Formula	Space group	System	Functional	Remark	⁸⁹Y isotropic hyperfine coupling constant [MHz]	⁸⁹Y uniaxial hyperfine constant (A∥ − a_iso)/2 [MHz]
cubic Y2O3	Ia-3	scandium incorporated on the yttrium sublattice (Sc(Y)), charge +1, spin 1/2, on the Y site with 6 O at a mean 2.28 Å, about C1 symmetry, nucleus: Y with 6 O at 2.22 to 2.34 Å, 2.34 Å from the atom with the most spin	r2SCAN on HSE06 geometries	the isotropic part lacks core polarization	7.33	-0.61